We ran SevenNet-0 (machine-learned potential) on MnRh2Ga (space group Fm-3m, #225) (remark: without LO-TO splitting) and found that its maximum zone-center phonon frequency (no LO-TO splitting) is 215 cm-1. We ran DFT-PBEsol on Sr4SSe3 (space group P4/mmm, #123) (remark: without LO-TO splitting) and found that its maximum zone-center phonon frequency (no LO-TO splitting) is 221 cm-1.